At the DFT (PBEsol) level, monoclinic AgCNS shows a shortest C–X distance (X in the first shell) of 1.173 Å and a longest C–X distance (X = first-shell neighbor) of 1.173 Å. At the HSE06 hybrid DFT level, magnesium sesquicarbide (Mg2C3) (C2/m) shows a shortest C–X distance (X in the first shell) of 1.318 Å and a longest C–X distance (X = first-shell neighbor) of 1.318 Å. According to HSE06+D3, C3BrN (P21/m) has a shortest C–X distance (X in the first shell) of 1.160 Å and a longest C–X distance (X = first-shell neighbor) of 1.357 Å. At the r2SCAN meta-GGA level, CSn7 (Pm) shows a shortest C–X distance (X in the first shell) of 2.223 Å and a longest C–X distance (X = first-shell neighbor) of 2.430 Å.